First-principles data

1. OH-terminated amorphous Ta2O5 (4.7 OH nm⁻²), etch step *Ta + *OH + HF(g) → *Ta-F + H2O(g) (HF turning OH into H2O), at a site with one Ta that starts bonded to O at 1.88, O at 1.93, O at 1.98, O at 2.01, O at 2.02 and O at 2.14 Å, 1.27 nm² cell: HSE06-D3(BJ)//r²SCAN+rVV10 (remark: one patch of a glass that a learned potential made; the surface is metastable, as it has a lower form) calculated gap of the thin slab with its surface states (before the step) 4.80 eV, highest occupied level of the slab (before the step, relative to vacuum) -7.42 eV, lowest unoccupied level of the slab (before the step, relative to vacuum) -2.62 eV, calculated gap of the thin slab with its surface states (after the step, with any gaseous product gone) 4.76 eV, highest occupied level of the slab (after the step, with any gaseous product gone, relative to vacuum) -7.75 eV, lowest unoccupied level of the slab (after the step, with any gaseous product gone, relative to vacuum) -2.99 eV
2. hexafluorobutadiene adsorbed on TiN(111), with a full layer of O in the places of the next N, adsorbed as the whole molecule, 1.08 per square nanometre: vdW-DF2 (remark: not checked against measurements; an idealized termination) adsorption energy (negative if bound) -0.44 eV
3. InGaZnO4 (amorphous, bare surface), Mo atom (bonded to 6 F, and to O of the surface) of intact adsorbed MoF6, adsorption density 0.86 nm⁻²: r²SCAN ΔSCF on r²SCAN+rVV10 geometries (remark: its lab check passed, but had no case like this; one small patch, and a learned potential made the glass; partly dissociated, with a bond stretched by over 18%; its calibration, in a metal, may not carry over; a bond of the surface opens; less sure, as electrons probably drifted into a level that the hole pulls down; functionals disagree widely; less sure for a transition metal in a compound) core-level Mo 3d5/2 binding energy (from the vacuum level of the adsorbate-free surface, calibrated to one measured line) 240.30 eV
4. adsorbed Ta(CH3)3Cl2 on Al-terminated Al3Ta(110): detailed balance with unit sticking on rev-vdW-DF2 (remark: this method missed its lab check on binding energies; an adsorbed state has a lower form, perhaps behind a barrier) log10 of the desorption rate constant in s⁻¹ (200 °C) 11.2, log10 of the desorption rate constant in s⁻¹ (300 °C) 12.1, log10 of the desorption rate constant in s⁻¹ (400 °C) 12.7